DFT results

cubic YAg2Cd in Fm-3m, cubic by r2SCAN => magnetic moment 0.0 Bohr magnetons per atom
rhombohedral K4BeAs2 in R-3m, rhombohedral by r2SCAN+rVV10 => magnetic moment 0.0 Bohr magnetons per atom
rhombohedral LuYO3 in R3c, rhombohedral by r2SCAN+rVV10 => magnetic moment 0.0 Bohr magnetons per atom
monoclinic Rb2BiSbTe4 in P2/m, monoclinic by r2SCAN+rVV10 => magnetic moment 0.0 Bohr magnetons per atom
BeICl in Pna21 by r2SCAN+rVV10 => magnetic moment 0.0 Bohr magnetons per atom
rhombohedral KTlF2 in R-3m, rhombohedral by r2SCAN => magnetic moment 0.0 Bohr magnetons per atom
rock-salt scandium arsenide by PBEsol => magnetic moment 0.0 Bohr magnetons per atom
tetragonal AcNiGe2Si in I4mm, tetragonal by r2SCAN => magnetic moment 0.0 Bohr magnetons per atom
Li3Ge2Cl7 in P1 by r2SCAN+rVV10 => magnetic moment 0.0 Bohr magnetons per atom
Cs6OS2 in Fm-3m by r2SCAN+rVV10 => magnetic moment 0.0 Bohr magnetons per atom
trigonal SrPb2Sb2 in P-3m1, trigonal by r2SCAN => magnetic moment 0.0 Bohr magnetons per atom
MgZn(OH)4 in P2/m by r2SCAN+rVV10 => magnetic moment 0.0 Bohr magnetons per atom